Calculated properties

Co2CuSrF8 [Cmmm, orthorhombic]; DFT-r2SCAN; ΔHf: -2.56 eV per atom
ordered GaP0.875As0.125 [R3, rhombohedral], N dopant on a P site (site 3 of 3), sublattice concentration 1/14; DFT-PBEsol; calculated energy of the lowest unoccupied state relative to the highest occupied state: 0.035 eV
B-V2O5 [C2/c], N substituting for O (site 1 of 3), 3.33% N; DFT-PBEsol (remark: doubtful: the cell isn't fully relaxed); calculated maximum gap around the Fermi energy: 0.558 eV; calculated energy of the lowest unoccupied state relative to the highest occupied state: 0.305 eV [measured: undoped V2O5 (Pmmn): band gap = 2.2 eV (indirect)]
SnGe3S2Te2 [Pm, monoclinic], Se dopant on a S site (5-fold site), sublattice concentration 1/8; r²SCAN+SOC (remark: doubtful: it includes the strain energy of another functional's geometry); energy of substitution: 0.02 eV
MoW4Ta [P21/m, monoclinic], neutral W-on-Ta antisite, 24-atom supercell; r²SCAN+SOC; density of states within about 0.4 eV of the Fermi energy: 0.373 states/eV per atom
ZnHg2STe2 [P3m1, trigonal]; Stillinger-Weber (force field); C44: 17.55 GPa; Hill-averaged Poisson ratio: 0.346; speed of sound (longitudinal, polycrystalline): 3.214 km s⁻¹; transverse sound velocity vt of the polycrystalline aggregate: 1.558 km s⁻¹; Debye temperature from elastic constants: 170.2 K
ZnBeGe2As4 [I-42m, tetragonal]; DFT-PBEsol; bulk modulus K: 72 GPa
Sc3CoGa3Sn2 [P-62m]; MACE-MPA-0 (machine-learned potential) (remark: without LO-TO splitting); maximum zone-center phonon frequency (no LO-TO splitting): 215 1/cm